Simulation summary

At the r²SCAN level, intermetallic VCrCoPt (Pmmm, No. 47) shows a Fermi-level density of states g(E_F) in the presence of SOC of 0.88 per eV per atom and a cohesive energy with SOC of 4.70 eV/atom.